{"formula": "Ba2Au3In4Ge", "sg": "P-4m2", "xc": "r2SCAN", "reflectance (450 nm) [%]": 52, "reflectance (550 nm) [%]": 57, "reflectance (633 nm) [%]": 62, "reflectance (650 nm) [%]": 62}
{"formula": "FeNi3P2", "sg": "Ibam", "xc": "r2SCAN", "reflectance (450 nm) [%]": 46, "reflectance (550 nm) [%]": 51, "reflectance (633 nm) [%]": 53, "reflectance (650 nm) [%]": 53}